First-principles data

## FeRu3P4 [C2]
HSE06 results
remark: doubtful: the cell and its end members may not have kept one structure
energy relative to the composition-weighted average of RuP and FeP in their Immm forms: 9.276 meV atom⁻¹